4H-silicon carbide, substitutional phosphorus impurity at the carbon site next to a substitutional beryllium impurity at the silicon site, 4H polytype, charge 0, spin 1/2, on the hexagonal site of Si and the quasi-cubic site of C, about C1 symmetry, nucleus: C with 1 Be at 1.81 Å and 3 Si at 1.85 to 1.86 Å, 2.95 Å from the atom with the most spin by r2SCAN on HSE06 geometries => net spin on the atom (in its Voronoi cell) 0.070 electrons
o-hafnium oxide (Pca21, #29), substitutional silicon impurity at the hafnium site next to a substitutional carbon impurity at the oxygen site, charge +1, spin 1/2, on the O site with 4 Hf at a mean 2.18 Å, about C1 symmetry, nucleus: Hf with 7 O at 2.03 to 2.27 Å, 3.47 Å from the atom with the most spin by PBEsol on HSE06 geometries (remark: the electron may be partly the host's own) => net spin on the atom (in its Voronoi cell) 0.012 electrons